Simulation summary

Crystal  Space group  Theory  Result
orthorhombic SrPdSn6  Amm2  r2SCAN meta-GGA  elastic constant (C44) 10.1 GPa; elastic constant (C55) 11.7 GPa; elastic constant (C66) 32.3 GPa
YAgGe  F-43m  r2SCAN meta-GGA  elastic constant (C11) 114 GPa; elastic constant (C12) 67.9 GPa; elastic constant (C44) 40.3 GPa
orthorhombic SrTeS3  P212121  r2SCAN+rVV10  elastic constant (C44) 27.3 GPa; elastic constant (C55) 23.0 GPa; elastic constant (C66) 26.8 GPa
Sc2Pd2Ga  C2/c  r2SCAN meta-GGA  elastic constant (C44) 32.9 GPa; elastic constant (C55) 35.5 GPa; elastic constant (C66) 44.3 GPa; elastic constant (C15) -18.7 GPa; elastic constant (C25) 4.9 GPa; elastic constant (C35) 2.0 GPa
monoclinic Cs2Tb6N2Te7  C2/m  r2SCAN+rVV10  elastic constant (C44) 16.9 GPa; elastic constant (C55) 20.7 GPa; elastic constant (C66) 17.5 GPa; elastic constant (C15) 1.7 GPa; elastic constant (C25) 7.4 GPa; elastic constant (C35) 6.9 GPa
Sr5Ag2Au  I4/mcm  r2SCAN meta-GGA  elastic constant (C11) 44.0 GPa; elastic constant (C12) 18.1 GPa; elastic constant (C13) 21.0 GPa; elastic constant (C33) 34.6 GPa; elastic constant (C44) 10.2 GPa; elastic constant (C66) 12.3 GPa
hexagonal Zr3Ti2Si3  P63/mcm  r2SCAN meta-GGA  elastic constant (C11) 295 GPa; elastic constant (C12) 108 GPa; elastic constant (C13) 41.5 GPa; elastic constant (C33) 285 GPa; elastic constant (C44) 85.6 GPa
KVO2(SO4)·3H2O  P21  r2SCAN meta-GGA  elastic constant (C11) 146 GPa; elastic constant (C12) 12.9 GPa; elastic constant (C13) 25.6 GPa; elastic constant (C22) 43.4 GPa; elastic constant (C23) 18.6 GPa; elastic constant (C33) 46.3 GPa
monoclinic Ca2MgRhO6  C2/m  r2SCAN meta-GGA  elastic constant (C46) -8.9 GPa
cubic MnAu7  Fm-3m  r2SCAN meta-GGA  elastic constant (C11) 158 GPa; elastic constant (C12) 137 GPa; elastic constant (C44) 25.3 GPa
triclinic C10H18N2O2  P-1  r2SCAN+rVV10  elastic constant (C24) -2.8 GPa; elastic constant (C25) -0.1 GPa; elastic constant (C26) 0.3 GPa; elastic constant (C34) -7.7 GPa; elastic constant (C35) -1.5 GPa; elastic constant (C36) 1.2 GPa
ZrRuC  P-62m  r2SCAN meta-GGA  elastic constant (C11) 431 GPa; elastic constant (C12) 166 GPa; elastic constant (C13) 184 GPa; elastic constant (C33) 410 GPa; elastic constant (C44) 141 GPa
YSc2Sb  Cmcm  r2SCAN+rVV10  elastic constant (C44) 45.9 GPa; elastic constant (C55) 71.4 GPa; elastic constant (C66) 46.0 GPa
Sr2MgPt4Ge3  P-4m2  r2SCAN meta-GGA  elastic constant (C11) 135 GPa; elastic constant (C12) 69.1 GPa; elastic constant (C13) 96.4 GPa; elastic constant (C33) 141 GPa; elastic constant (C44) 39.3 GPa; elastic constant (C66) 7.0 GPa
hexagonal SnTaSe2  P63/mmc  r2SCAN meta-GGA  elastic constant (C11) 137 GPa; elastic constant (C12) 41.8 GPa; elastic constant (C13) 20.3 GPa; elastic constant (C33) 166 GPa; elastic constant (C44) 10.0 GPa
orthorhombic Sc3C2F  Immm  r2SCAN meta-GGA  elastic constant (C11) 296 GPa; elastic constant (C12) 66.0 GPa; elastic constant (C13) 49.0 GPa; elastic constant (C22) 313 GPa; elastic constant (C23) 59.2 GPa; elastic constant (C33) 259 GPa